{"compound": "transition state of the gas-phase ligand exchange Ti(CH3)2Cp2 + BH3 → TiH(CH3)Cp2 + BH2CH3", "system": "along the singlet reaction coordinate", "method": "ωB97X-D3(BJ)", "forming B–C bond length [Å]": 2.27, "Mayer bond order (MBO) of the B–C bond being formed": 0.23}